According to r2SCAN meta-GGA, an In atom (bonded to 5 O; to 6 O without the defect; 2.79 Å from the defect) at interstitial H (charge +1; as a hydroxyl; nearest metals Ga at 2.4 Å, In at 2.6 Å, In at 2.8 Å, Zn at 2.9 Å and Ga at 3.1 Å) in amorphous InGaZnO4 cooled from the melt at 270 K/ps (remark: such values missed their lab check, which had only other elements; a learned potential made the glass) has an indium-115 quadrupolar coupling C_Q of -280 MHz and an electric field gradient asymmetry parameter of 0.42. At the HSE06 on r2SCAN geometries level, an In atom (bonded to 6 O; 3.62 Å from the defect) at an O vacancy holding two H (charge +2; as one H on metal and a hydroxyl; the missing O was bonded to 4 In; nearest metals In at 2.0 Å, In at 2.1 Å, In at 2.7 Å, In at 2.8 Å and In at 3.8 Å) in amorphous In2O3 (remark: such values missed their lab check, which had only other elements; a learned potential made the glass) shows an indium-115 quadrupolar coupling C_Q of -137 MHz.